r²SCAN run on La2Ni3PtAs4 [P-4m2] finished: bare plasma frequency ωpl = 3.64 eV, vF,rms = 4.86 ×10⁵ m/s, ρ0λ product = 19.1 ×10⁻¹⁶ Ω m², minimum unscreened plasma frequency = 2.89 eV, largest principal value of ωp = 3.96 eV, figure of merit ρλ along the optimal transport axis = 15.6 ×10⁻¹⁶ Ω m²